At the HSE06 level, Ir2Cd3 in #164 shows a density of states within about 0.2 eV of the Fermi energy of 0.379 states/eV per atom, a Hill shear modulus of 37.75 GPa, an E_VRH of 102.9 GPa, an elastic constant C11 of 179.5 GPa, an elastic constant C12 of 120.2 GPa and an elastic constant C13 of 62.26 GPa.
According to HISS, BaMg3La2 in #123 (-4.5% uniaxial strain along [110]) has a density of states within about 0.2 eV of the Fermi energy of 0.811 states/eV per atom, an E_strain of 10.36 meV per atom and a uniaxial normal stress (compression negative) of -1.909 GPa.
According to HSE06, MoPt2Au2 in #164 has a density of states within about 0.2 eV of the Fermi energy of 0.565 states/eV per atom.
According to LDA, Mg2CuSn in #216 has a density of states within about 0.2 eV of the Fermi energy of 0.425 states/eV per atom.
At the HSE06 level, Ti4Ga3Hg in #139 shows a density of states within about 0.2 eV of the Fermi energy of 0.480 states/eV per atom.
According to GAM, PtNi2Al3 in #123 has a density of states within about 0.2 eV of the Fermi energy of 0.394 states/eV per atom.
According to LDA, MgCu5 in P-62m has a density of states within about 0.2 eV of the Fermi energy of 0.290 states/eV per atom.
According to HSE06, Ta4CN in #12 has a density of states within about 0.2 eV of the Fermi energy of 0.343 states/eV per atom.